Computed values

binary-encounter-Bethe (BEB) theory on Hartree-Fock orbitals with an ωB97M-V threshold gives gaseous AlMe3(SMe2) (name: (dimethyl sulfide)trimethylaluminium) (remark: not checked against measurements) an electron-impact ionization rate coefficient (Maxwellian electrons, kT = 2 eV) of 7e-16 m³/s, an electron-impact ionization rate coefficient (Maxwellian electrons, kT = 3 eV) of 5.2e-15 m³/s, an electron-impact ionization rate coefficient (Maxwellian electrons, kT = 5 eV) of 3.2e-14 m³/s and an electron-impact ionization rate coefficient (Maxwellian electrons, kT = 10 eV) of 1.6e-13 m³/s.
binary-encounter-Bethe (BEB) theory on Hartree-Fock orbitals with an ωB97M-V threshold predicts that gaseous RuO2I (name: iododioxoruthenium) (remark: not checked against measurements; Hartree-Fock's electronic state may differ from DFT's) has an electron-impact ionization rate coefficient (Maxwellian electrons, kT = 2 eV) of 3.6e-16 m³/s, an electron-impact ionization rate coefficient (Maxwellian electrons, kT = 3 eV) of 2.8e-15 m³/s, an electron-impact ionization rate coefficient (Maxwellian electrons, kT = 5 eV) of 1.7e-14 m³/s and an electron-impact ionization rate coefficient (Maxwellian electrons, kT = 10 eV) of 8.1e-14 m³/s.
r2SCAN+rVV10 gives the etch step *RuF3 + *F → RuF4(g) (the Ru is an adatom, and takes F from the terrace) on Ru(0001) whose terrace holds 8.9 F atoms per nm² (1.01 nm² cell) (remark: not checked against measurements; the path was followed in a higher electronic state) a reaction energy (to the adsorbed products, before desorption) of -0.69 eV.
PBEsol ΔSCF on HSE06 geometries predicts that a Hf atom (bonded to 6 O at 2.01 to 2.40 Å; 2.3 Å from the defect's centre; 4.8 Å into the amorphous HfO2 from the interface) at an O vacancy (charge +2; 3.1 Å into the amorphous HfO2 from the interface) in a stack of amorphous Al2O3 with an amorphous HfO2 overlayer (remark: atoms' shifts narrowly missed their lab check; one small model of the interface; the frozen core made Hf's shifts 21% too large in test molecules) has a core-level Hf 4f binding-energy shift (relative to the mean line inside the amorphous HfO2 without the defect) of 0.51 eV, an initial-state part of the Hf 4f shift (relative to the mean line inside the amorphous HfO2 without the defect) of 0.52 eV and a final-state (screening) part of the Hf 4f shift (relative to the mean line inside the amorphous HfO2 without the defect) of -0.01 eV.
HSE06 predicts that As_O in m-HfO2 (in its lowest form at each charge) (remark: not checked against measurements) has a change in formation energy at a hydrostatic volume change of -1.5% (charge +1, Fermi level at the valence band top) of 170 meV, a change in formation energy at a hydrostatic volume change of +1.5% (charge +1, Fermi level at the valence band top) of -184 meV, a change in formation energy at -2% biaxial strain in the (001) plane (charge +1, Fermi level at the valence band top) of 598 meV, a change in formation energy at +2% biaxial strain in the (001) plane (charge +1, Fermi level at the valence band top) of -614 meV, a change in formation energy at -1% strain under uniaxial stress along [100] (charge +1, Fermi level at the valence band top) of 57 meV and a change in formation energy at +1% strain under uniaxial stress along [100] (charge +1, Fermi level at the valence band top) of -65 meV.
r2SCAN+rVV10 gives tetragonal (P42/nmc) Hf0.5Zr0.5O2 with Mn on 6.25% of the cation sites and compensating vacancies on 3.12% of the O sites (stress-free, one quasi-random Hf15Zr15Mn2O62 cell) (remark: not checked against measurements) a Hill bulk modulus of 196 GPa and a Hill shear modulus of 67 GPa.
PBE0-D3(BJ) predicts that gaseous [Y(NEtMe)3]2 has a shortest Y-N distance (centre to ligand) of 2.146 Å, a longest Y-N distance (centre to ligand) of 2.398 Å, an intrinsic atomic orbital charge on the central Y of 1.21 e, a Bader charge on the central Y of 2.09 e and a distance between the two central atoms of 3.519 Å.
r2SCAN+rVV10 gives a pseudomorphic Al overlayer on Au(100) a biaxial misfit strain (positive if stretched) (against its own fcc (100)) of 2.8 %.
ωB97X-D3(BJ) gives gaseous PbOF2⁻ (doublet, anion of: difluorooxolead) a Hirshfeld charge on the Pb atom of 0.30 e, a Hirshfeld charge on the O atom of -0.41 e, a Hirshfeld charge on each F atom of -0.45 e, a Hirshfeld spin population on the Pb atom of 0.03, a Hirshfeld spin population on the O atom of 0.96 and a Hirshfeld spin population on each F atom of 0.01.
ωB97M-V/SMD//B3LYP-D4 predicts that HF2⁻ attack on a Si(CH3)(NH2)2-NHSiH3 cluster representing SiCN with Si–N bond rupture in aqueous medium (3 further explicit waters, etchant at 1 mol/L, associative path) (remark: this method missed its lab check; the change with temperature is unreliable; probably overstates the barrier, as another protonated group would leave first; ωB97M-V's Si-N barriers are far below those from measured etch rates) has a Gibbs energy barrier at 80 °C (largest rise from the reactants or any minimum reached first) of 79.5 kJ/mol and a log10 of the Eyring rate per bond in s⁻¹ (80 °C, 1 mol/L of etchant) of 1.1.
r2SCAN+rVV10//rev-vdW-DF2 predicts that the reaction CH3N(CH2)CH3* + O* → CH3N(CH)CH3* + OH* on the W(110) surface (remark: not checked against measurements) has a reaction energy (each species adsorbed separately) of 0.81 eV.
r2SCAN+rVV10 gives TMA/Cu(100) (clean surface) (coverage 0.99 per nm², intact) a deformation energy of the surface of 0.14 eV, a deformation energy of the adsorbate of 1.04 eV, an interaction energy of the deformed adsorbate and surface of -2.58 eV and a nonlocal dispersion term of the adsorption energy of -0.49 eV.